First-principles data

triclinic C16H16CoN2O4 (space group P-1, #2) / HSE06 / calculated E_gap 2.91 eV
monoclinic Bi6O16S2Zn (space group C2, #5) / r2SCAN / elastic stiffness C11 75.5 GPa / elastic stiffness C12 25.3 GPa / elastic stiffness C13 44.6 GPa / elastic stiffness C22 96.5 GPa / elastic stiffness C23 28.1 GPa / elastic stiffness C33 117 GPa
orthorhombic NiVZn (space group Pmmn, #59) / r2SCAN (remark: With all its spins parallel, the crystal lies 2.3 meV per spin above this order in r2SCAN, which is far less than in the model. So its spins don't follow the model, and none of these values can be relied on) / mean V spin moment together with the spin it induces in its surroundings 0.62 Bohr magnetons
Ti4VH10 (space group I4/m) / r2SCAN / resistivity × MFP, worst axis 18.7 ×10⁻¹⁶ Ω m² / spin polarization of the current -18 %
Na2Ca2ReO6 (space group C2/m) / r2SCAN / ΔH_f -2.33 eV per atom
orthorhombic NiPtRhZr (space group Pmmm, #47) / r2SCAN / incompressibility 217 GPa
triclinic C28H24Cu2N6O12 (space group P-1, #2) / r2SCAN+rVV10 / number of 2p electrons per nitrogen atom in filled states 3.0 / centre of gravity of the occupied N 2p states with respect to the top of the valence band -5.87 eV / number of 1s electrons per hydrogen atom in filled states 0.6 / centre of gravity of the occupied H 1s states with respect to the top of the valence band -6.08 eV / number of 3d electrons per copper atom in filled states 9.2 / centre of gravity of the occupied Cu 3d states with respect to the top of the valence band -2.01 eV
FrRb3S2 (space group P-4m2) / r2SCAN+rVV10 / shortest Rb–S bond length 3.35 angstrom / shortest Fr–S bond length 3.46 angstrom
Cs2LaYSe4 (space group P2/m) / r2SCAN+rVV10 / shortest Y–Se bond length 2.90 angstrom / shortest La–Se bond length 3.01 angstrom / shortest Cs–Se bond length 3.55 angstrom
hexagonal MgRh6Si4 (space group P-6m2, #187) / r2SCAN / calculated E_gap 0.00 eV
orthorhombic CuPdSc (space group Cmcm, #63) / r2SCAN / electric field gradient V_zz at Sc -1.62 ×10²¹ V/m² / scandium electric field gradient (EFG) asymmetry parameter 0.94 / Sc quadrupolar coupling constant C_Q (absolute value) 8.60 MHz / position of the highest-frequency peak in the scandium NQR spectrum 1.67 MHz / electric field gradient V_zz at Pd -7.90 ×10²¹ V/m² / palladium electric field gradient (EFG) asymmetry parameter 0.45
hexagonal Bi2Hf3RhZr3 (space group P-62m, #189) / r2SCAN / optical absorption per unit volume of a small spherical particle in water between 400 and 700 nm 15 μm²/μm³ / optical absorption per unit volume of a small spherical particle in water between 700 and 1350 nm 4.3 μm²/μm³
Na3P4 (space group R-3c) / r2SCAN / hole eff. mass (ab plane) 1.7 m_e / c-axis hole effective mass 2.8 m_e
monoclinic Ca2IrNi2 (space group C2/c, #15) / r2SCAN / Im ε_inter at ħω = 3 eV 11 / Im ε_inter at ħω = 5 eV 4.7
cubic IrMn4Mo (space group F-43m, #216) / r2SCAN / incompressibility 175 GPa
zircon lutetium orthovanadate / r2SCAN / electron effective mass m* 1.20 m_e